Calculated properties

| Formula | Symmetry | Theory | E$_{form}$ [eV per atom] |
|---|---|---|---|
| LaAgCuGa3 | P-6m2 | PET-MAD-S 1.6 (machine-learned potential) | -0.40 |
| Nb2MoS6 | Cm | r2SCAN+D3(BJ) | -1.22 |